Calculated properties

WRu₆Al₅(010) slab (Cmmm, #65), 19.0 Å film by r²SCAN+SOC => work function 4.7 eV
Pd₃Ni(100) slab (I4/mmm, #139), 3.8 Å film by hybrid DFT (HSE06) => work function 4.6 eV
Sc2WBiO8 (Cmmm), (010) surface, 3.4 Å film by DFT (PBEsol) (remark: doubtful) => work function 5.7 eV
PtAg₃(112̄0) slab (R3̄m, #166), 4.2 Å film by r²SCAN+SOC => work function 4.4 eV
Y₃Sc₂(112̄0) slab (R3̄m, #166), 3.4 Å film by HSEsol => work function 3.0 eV
TiCoNiCu, (110)-oriented slab, about 8 Å thick, with Mo for the outermost Cu by DFT (PBEsol) => work function 4.3 eV
Pd₅Au₄Ag₂(010) slab (P1̄, #2), 14.5 Å film by N12 => work function 4.7 eV
Sc₃RhGa₂(110) slab (P4/mmm, #123), 4.6 Å film by optB88-vdW => work function 3.5 eV
SrCu₃Ge₂(100) slab (C2/m, #12), 7.1 Å film by DFT (r2SCAN) => work function 3.7 eV
BaMg₂AuAg(100) slab (I4mm, #107), 8.9 Å film by hybrid DFT (HSE06) => work function 3.2 eV
YPt3As (I4mm), (100) surface, 4.0 Å film by HISS => work function 4.0 eV
Ni3Sn (Pmmn), (001) surface, 13.5 Å film by DFT (r2SCAN) => work function 4.7 eV
Zr4NbZn5 (P4/mmm), (110) surface, 9.5 Å film by HSEsol => work function 4.2 eV
orthorhombic SrCuO₂(100) slab, 3.6 Å film by DFT (r2SCAN) (remark: doubtful) => work function 1.5 eV
Ca₃Mg₂Ga(100) slab (Cmmm, #65), 8.0 Å film by DFT (PBEsol) => work function 3.2 eV
MgPd4Sn2 (R-3m), (0001) surface, 7.2 Å film by DFT (r2SCAN) => work function 4.3 eV
NbPtS₂Se₂ (Pm, #6), nanosheet, 1 layer by HSEsol (remark: doubtful) => work function 5.2 eV
ScGaAl (Pnma), (100) surface, 9.9 Å film by DFT (r2SCAN) => work function 2.7 eV
SrLaCoH₆(110) slab (F4̄3m, #216), 7.7 Å film by hybrid DFT (HSE06) (remark: doubtful) => work function 2.8 eV
LaZrNi₂Ge₂(112̄0) slab (P3̄m1, #164), 4.2 Å film by DFT (r2SCAN) => work function 3.6 eV
Ba₂LaRh(100) slab (P4/nmm, #129), 12.3 Å film by vdW-DF-cx => work function 0.9 eV
Pd6AuSb2 (C2/m), (010) surface, 6.2 Å film by DFT (r2SCAN) => work function 4.8 eV
Mg₂Sc₂Pt₃(112̄0) slab (R3̄m, #166), 9.1 Å film by DFT (PBEsol) => work function 3.8 eV
Y₃Ag₂In(101) slab (P4/mmm, #123), 13.7 Å film by DFT (r2SCAN) => work function 3.4 eV
LaPdHg(101̄0) slab (P6̄2m, #189), 20.0 Å film by SCAN+rVV10 => work function 3.2 eV
FeCo₆Ni₂, (001)-oriented slab, about 10 Å thick (on the ordered crystal's own axes) by MS-PBEl => work function 4.3 eV
CaNi2Ga2, (100) film, about 8 Å thick, with Li for the outermost Ca by HISS => work function 4.2 eV
CoNi₂InSb(112̄0) slab (P6̄m2, #187), 4.1 Å film by r²SCAN+rVV10 => work function 4.5 eV
Bi₂S₂Se, As dopant on a Se site (As_Se) in a sheet, 1 in 7 by rMS-RPBEl => work function 6.1 eV
Ir₃PtAl₄(110) slab (P4/mmm, #123), 4.1 Å film by MS-PBEl => work function 5.0 eV
Mg₅In₂Sn₂, (001)-oriented slab, about 12 Å thick (on the ordered crystal's own axes), with Cd for the outermost In by hybrid DFT (HSE06) => work function 3.7 eV
Ru3CoAl4 (I4/mmm), (100) surface, 10.4 Å film by r²SCAN+rVV10 => work function 4.9 eV